First-principles data

hydroxylated monoclinic HfO2(001), with 7.6 bridging OH per nm², surface Hf atom (bonded to 6 O and H; 1.1 Å below the adsorbate-free surface's top heavy atom) beside reacted B2H6 (rearranged), coverage 0.95 per nm² / r2SCAN+rVV10 (remark: other products may be lower) / distance from Hf to its nearest bonded O neighbour: 2.05 Å / longest Hf–O bond length: 2.22 Å / Hf–H bond length: 2.14 Å